Simulation summary

According to r2SCAN, RuMnGe in No. 189 has a shear modulus of 79.3 GPa, a Young's modulus of 206 GPa, a Poisson ratio of 0.30, a density of 8.80 g/cm³, a hydrostatic bulk modulus of 168 GPa and a universal anisotropy index of 0.44.
According to r2SCAN, Ag2ZrMg in No. 225 has a states at the Fermi level per eV per atom of its element (Zr 4d) of 1.06 and a states at the Fermi level per eV per atom of its element (Ag 4d) of 0.057.
At the r²SCAN+rVV10 level, C22H30MgN4O12 in No. 2 shows a field gradient Vzz (Mg) of 0.74 ×10²¹ V/m², a field gradient's asymmetry (Mg) of 0.52, a quadrupole coupling size (Mg) of 3.55 MHz and a highest NQR line (Mg) of 1.02 MHz.
At the r²SCAN shifted to the HSE06 gap level, IrCuS2 in No. 11 shows a refractive index at long wavelengths of 3.13, an electronic permittivity of 9.81, a refractive index at 589 nm of 3.79, a birefringence at long wavelengths of 0.117, a birefringence at 589 nm of 0.249 and an onset of direct absorption at 1 per μm of 2.17 eV.
According to r2SCAN, Rh12Ti3Sc in No. 123 has an interband ε2 (3 eV) of 27 and an interband ε2 (5 eV) of 7.5.
At the r²SCAN+U shifted to the HSE06 gap level, Mn2NbV3O12 in C2/m shows a refractive index at 589 nm (at 6° from c) of 2.45, a refractive index at 589 nm (along b) of 2.45 and a refractive index at 589 nm (nearly perpendicular to the bc plane) of 2.78.
At the r2SCAN level, Fe2CrV3 in No. 123 shows a formation energy of -0.07 eV/atom.
According to r2SCAN, Ba7BrClF12 in No. 174 has a quadrupole coupling size (Cl) of 1.39 MHz and a highest NQR line (Cl) of 0.697 MHz.
According to r²SCAN+rVV10, ZnGdCsTeSe2 in No. 63 has a band centre from the valence band top (filled shells, Se 4p) of -1.74 eV.
According to r2SCAN, VWFe in P4/nmm has an electrons per atom (filled shells, V 3d) of 3.9, a band centre from the Fermi level (filled shells, V 3d) of -1.94 eV, an electrons per atom (filled shells, W 5d) of 5.0, a band centre from the Fermi level (filled shells, W 5d) of -2.71 eV, an electrons per atom (filled shells, Fe 3d) of 6.7 and a band centre from the Fermi level (filled shells, Fe 3d) of -2.63 eV.
At the r2SCAN level, Zn2Ni4La in No. 139 shows a quadrupole coupling size (Ni) of 15.7 MHz, a highest NQR line (Ni) of 7.90 MHz, a field gradient Vzz (Zn) of -0.17 ×10²¹ V/m², a field gradient's asymmetry (Zn) of 0.00, a quadrupole coupling size (Zn) of 0.504 MHz and a highest NQR line (Zn) of 0.151 MHz.
At the r2SCAN level, Mg2UO2(PO4)2 in C2/m shows a mean Bader charge (Mg) of 1.78 e, a mean Bader charge (U) of 3.15 e, a mean Bader charge (P) of 3.90 e and a mean Bader charge (O) of -1.45 e.